DFT results

formula  space group  method  remark  formation enthalpy [eV atom⁻¹]  expt.
TaNbV₂O₁₀  Amm2, no. 38  DFT-r2SCAN  -  -2.63  -
In₂NP  Pmm2, no. 25  optB86b-vdW  -  0.00  -
ZnSc₂ZrN₄  I4̄, no. 82  SevenNet-0+D3(BJ) (machine-learned potential)  -  -1.33  -
Hg2Mg4SeTe5  P3m1  PBEsol+D3(BJ)  doubtful: it includes the strain energy of another functional's geometry  -0.53  -
Al₂LaZn₃  P6/mmm, no. 191  DFT-PBEsol  -  -0.27  -
Ir2Cu2Ni  C2/m  PET-OMat-S (machine-learned potential)  -  0.09  -
Hf₂Nb₂Ga  I4/mmm, no. 139  PET-OMat-S (machine-learned potential)  -  -0.22  -
TaAg2Cu3  P4mm  DFT-HSE06  -  0.16  -
Rh₆Cu₃SnSi₂  Immm, no. 71  DFT-HSE06  -  -0.65  -
In₂Ga₂AlSb₅  R3m, no. 160  PET-OMAD-S (machine-learned potential)  -  -0.09  -
Sc₃Co₆Cd₂In  C2/m, no. 12  rev-vdW-DF2  doubtful: it includes the strain energy of another functional's geometry  -0.09  -
Ta₃Nb₂  R3̄m, no. 166  RPA@r2SCAN  -  0.00  -
Cu2Al  P21/m  DFT-HSE06  -  -0.19  Cu2Al (γ): formation enthalpy -68.9 kJ/mol
Ti₂CB  P3̄m1, no. 164  SCAN  -  -0.71  -
Ti₃CrN₄  Pm3̄m, no. 221  DFT-r2SCAN  -  -1.66  -
Pt₃Se₄TeS  Cm, no. 8  r2SCAN+D3(BJ)  -  -0.43  -
BeAg₂SnTe₄  I4̄, no. 82  r2SCAN+D3(BJ)  -  -0.21  -
Cd₂ZnS₃  Cmc2₁, no. 36  PET-OMat-S (machine-learned potential)  -  -0.69  -
CdHg₃SeTe₃  R3m, no. 160  PET-OMAD-S (machine-learned potential)  -  -0.21  -
SrCa3Au2Sb2  P-4m2  DFT-HSE06  -  -0.95  -
La₂PtS  R3̄m, no. 166  DFT (LDA)  -  -1.60  -
BeMg₄S₅  I4̄m2, no. 119  DFT-PBEsol  -  -1.31  -
InBr₂Cl  P1, no. 1  r2SCAN+D3(BJ)  -  -1.30  -
HfTiSe₂Te₂  P2/m, no. 10  r2SCAN+D3(BJ)  -  -1.15  -
ZnAs₂Te  R3m, no. 160  r2SCAN+D3(BJ)  -  -0.11  -
PbCd₄Te₄Se  Imm2, no. 44  DFT-r2SCAN  -  -0.53  -
Sr₃ZnIn₂  P4/mmm, no. 123  DFT-r2SCAN  -  -0.41  -
Sn₆SiO₈  F4̄3m, no. 216  DFT (LDA)  doubtful: it includes the strain energy of another functional's geometry  -1.82  -
MgCdGe₂As₄  I4̄, no. 82  DFT-PBEsol  -  -0.14  -
ZrRhNiZn  F4̄3m, no. 216  r2SCAN+rVV10  -  -0.56  -
CsCl-type CoSi  -  DFT (LDA)  -  -0.54  CoSi (P213): formation enthalpy -100 kJ/mol (298 K)
Rb2CsTcO4  I-4  r2SCAN-L  -  -1.69  -